First-principles data

Formula & Case & Theory & Remark & Binding energy E$_{b}$ of the carbon 1s level with respect to the vacuum level of the surface without adsorbates (calibrated to one measured line) [eV] \\
\hline
hydroxylated m-ZrO$_{2}$($\bar{1}$11) at a bridging OH coverage of 4.5 nm⁻² & C atom (bonded to H and 2 C; one of 4 alike) of intact adsorbed MgCp2, coverage = 0.75/nm2 & HSE06 ΔSCF on r2SCAN+rVV10 geometries & its lab check passed, but had no case like this; partly dissociated, with a bond stretched by over 18%; a bond of the surface opens & 287.91 \\